DFT results

BaB2O3F2 (P31m, #157) / HSE06 / theoretical minimum vertical gap between the valence and conduction bands: 9.02 eV
PbRbBr3 (P-1, #2) / HSE06 / theoretical minimum vertical gap between the valence and conduction bands: 4.24 eV